| Compound | Space group | Functional | Result | experimental value |
|---|---|---|---|---|
| Ni2CoSn | Cmcm, no. 63 | DFT-PBEsol | average volume per atom 12.4 Å³ per atom | - |
| BaLaNiRuO6 | R3, no. 146 | DFT-PBEsol | calculated minimum vertical gap between the valence and conduction bands 0.74 eV | - |
| FeO(OH) | Pca21, no. 29 | r2SCAN+U | B_0 154 GPa | FeO(OH) (phase not stated): bulk modulus 111 GPa |
| orthorhombic GdAlO3 | - | r2SCAN+rVV10 | calculated density 7.50 g/cm^3; E_hull (compound itself excluded from the hull) -40 meV per atom; E_coh 6.97 eV/atom | density 7.44 g/cm³ (perovskite, from unit-cell volume) |
| Au2In | Pnma, no. 62 | DFT-r2SCAN | B_0 80 GPa | - |
| Tb3ONSe2 | C2/m | r2SCANh | calculated density 7.54 g/cm^3; E_hull (compound itself excluded from the hull) 2 meV per atom | - |
| CsCl-type VRu | - | DFT-PBE | net spin moment 0.29 μB/atom | - |
| Mn2GaN4 | Fd-3m, no. 227 | DFT-r2SCAN | net spin moment 0.71 μB/atom | - |
| K2MgSiS4 | I-42m, no. 121 | HSEsol | net spin moment 0.00 μB/atom | - |
| Na2Mg(SeO4)2·2H2O | P-1, no. 2 | DD-r2SCANH with spin-orbit coupling | calculated bandgap 8.51 eV | - |
| olivine-type Mg2SiS4 | - | DD-RSH-CAM | calculated bandgap 4.79 eV | - |
| NbC | P-6m2, no. 187 | DFT-r2SCAN | maximum atomic magnetic moment μ_max 0.28 μB; saturation magnetic polarisation J_s 0.29 T; unsigned degree of spin polarisation at E_F 14 %; E(lowest non-FM order) − E(FM) 14 meV per magnetic atom | - |
| Cu2IBr | P-4m2, no. 115 | r2SCAN+rVV10 | average volume per atom 24.4 Å³ per atom | - |
| NpFe2Ge2 | C2/m, no. 12 | DFT-r2SCAN | ΔH_f -0.34 eV/atom | - |
| NaNiVO5 | P-1, no. 2 | DFT-r2SCAN | maximum atomic magnetic moment μ_max 1.10 μB; saturation magnetic polarisation J_s 0.00 T | - |
| RbNi2S3 | R-3m | DFT-HSE06 | calculated minimum vertical gap between the valence and conduction bands 1.49 eV | - |
| VSiF6 | Fm-3m, no. 225 | DFT-r2SCAN | net spin moment 0.00 μB/atom | - |
| Dy2O2BrCl | P4/nmm | DFT-PBE | average volume per atom 20.3 Å³ per atom | - |
| SiAs2O5 | P-421m, no. 113 | r2SCAN+rVV10 | ΔH_f -1.86 eV/atom | - |
| BaLu2O4 | Cmcm, no. 63 | DD-RSH-CAM with spin-orbit coupling | calculated bandgap 5.75 eV | - |
| Ti3TaNb4 | Im-3m, no. 229 | DFT-PBE | net spin moment 0.00 μB/atom | - |
| RbCoCrF6 | C2/m, no. 12 | r2SCAN+U | maximum atomic magnetic moment μ_max 2.63 μB; saturation magnetic polarisation J_s 0.00 T; E(lowest non-FM order) − E(FM) -7 meV per magnetic atom | - |
| CsNO2 | Cm, no. 8 | r2SCAN+rVV10 | B_0 11 GPa | - |
| CsKSnI | I-42m, no. 121 | r2SCAN+rVV10 | ΔH_f -1.00 eV/atom | - |